Simulation summary

| Compound | Space group | Case | Functional | Remark | Defect acceptor level above the valence band edge [eV] | Depth of the deepest CTL from the closest band edge [eV] |
|---|---|---|---|---|---|---|
| BiInTe | Pnma, #62 | vacancy on the Te sublattice | r²SCAN+rVV10, against HSE06's band edges | - | 0.62 | 0.36 |
| As₂GeSe₄ | R3̄m, #166 | Cu-on-Ge substitution | a hydrogen-like model (on r²SCAN+rVV10's band mass) | a hydrogen-like estimate | 0.00 | 0.00 |
| AsS₂Sb₂ | C2/m, #12 | N in an interstitial position | a hydrogen-like model (on r²SCAN+rVV10's band mass) | a hydrogen-like estimate | 0.00 | 0.00 |
| TeZn | P6₄22, #181 | Bi-on-Te substitution | r²SCAN+rVV10, against HSE06's band edges | - | 0.09 | 0.09 |
| CdZn4Te4Se | Imm2 | Ag on Zn's site | r²SCAN+rVV10, against HSE06's band edges | - | 0.09 | 0.09 |
| ordered AlSb₀.₅As₀.₅ | I4̄2d, #122 | vanadium-on-Al substitution | r²SCAN+rVV10, against HSE06's band edges | - | 1.36 | 0.47 |
| ordered Cd₀.₅Zn₀.₅S | P4̄m2, #115 | P-on-S substitution | r²SCAN, against HSE06's band edges | - | 1.08 | 1.08 |
| M'-LuO₄Ta | - | Sr-on-Lu substitution | r²SCAN, against HSE06's band edges | - | 0.89 | 0.89 |